Calculated properties

LiBiMnCl6 in P-31c was studied in r²SCAN+U+rVV10, where its minimum manganese–chlorine bond distance d_min equals 2.54 angstrom, its minimum lithium–chlorine bond distance d_min equals 2.63 angstrom and its minimum bismuth–chlorine bond distance d_min equals 2.72 angstrom.

YSc2Al2 in P4/mbm was studied in r2SCAN, where its Al–Al nearest-neighbor distance equals 2.70 angstrom, its minimum scandium–aluminum bond distance d_min equals 2.92 angstrom and its minimum yttrium–aluminum bond distance d_min equals 3.22 angstrom.

Within r2SCAN, Rb3Ag2SrF9 in C2/m is found to have a minimum silver–fluorine bond distance d_min of 2.15 angstrom, a minimum strontium–fluorine bond distance d_min of 2.34 angstrom and a minimum rubidium–fluorine bond distance d_min of 3.00 angstrom.

PuBr5Cl in Cm was studied in r²SCAN+rVV10, where its Br–Br nearest-neighbor distance equals 2.61 angstrom, its minimum plutonium–bromine bond distance d_min equals 2.64 angstrom and its minimum plutonium–chlorine bond distance d_min equals 2.70 angstrom.

Within r2SCAN, Sc4Pt9Al24 in P-1 is found to have a minimum platinum–aluminum bond distance d_min of 2.46 angstrom and a minimum scandium–aluminum bond distance d_min of 2.99 angstrom.

Mg30FeVO32 in P4/mmm was studied in r²SCAN+U, where its minimum magnesium–oxygen bond distance d_min equals 2.06 angstrom, its minimum iron–oxygen bond distance d_min equals 2.11 angstrom and its minimum vanadium–oxygen bond distance d_min equals 2.14 angstrom.

Within r2SCAN, Cs3(AsF6)F in P4/mbm is found to have a minimum arsenic–fluorine bond distance d_min of 1.89 angstrom and a minimum cesium–fluorine bond distance d_min of 2.98 angstrom.

Within r2SCAN, Rh2PtGe4 in C2/m is found to have a minimum rhodium–germanium bond distance d_min of 2.46 angstrom and a minimum platinum–germanium bond distance d_min of 2.54 angstrom.

B2H6 in P21/c was studied in r²SCAN+rVV10, where its minimum boron–hydrogen bond distance d_min equals 1.19 angstrom.

CaNiTa2N4 in Cmcm was studied in r2SCAN, where its minimum nickel–nitrogen bond distance d_min equals 1.92 angstrom, its minimum tantalum–nitrogen bond distance d_min equals 2.09 angstrom and its minimum calcium–nitrogen bond distance d_min equals 2.32 angstrom.

Within r²SCAN+U, Fe8O9 in P-1 is found to have a minimum iron–oxygen bond distance d_min of 1.97 angstrom.

Ta9O21(AsO4) in I-4 was studied in r2SCAN, where its minimum arsenic–oxygen bond distance d_min equals 1.68 angstrom and its minimum tantalum–oxygen bond distance d_min equals 1.82 angstrom.